First-principles data

methylated a-SiO$_2$ representing SiOCH, with surface densities of 2.8 nm⁻² for Si-CH$_3$ and 1.4 nm⁻² for OH, reaction APTES → C9H22NO3Si* + H* (by N-H scission, opening one of the surface's Si-O bonds; APTES = (3-aminopropyl)triethoxysilane), 1.45 nm² supercell | r²SCAN+rVV10 (remark: one patch of a glass that a learned potential made; the slab may have a lower form) | length of the new H-O bond in the product 0.98 Å | length of the new N-Si bond in the product 1.69 Å